[r2SCAN+rVV10] lone V ad-atom on Zn(0001): shortest distance to an Zn atom at the most stable adsorption site = 2.39 Å, vertical adatom height in the most favourable adsorption site, referenced to the clean surface's outermost atom = 1.65 Å, Bader charge q in the most favorable site = 0.59 e, magnitude of the adatom's Hirshfeld magnetic moment (spin only) at the lowest-energy site = 3.52 Bohr magnetons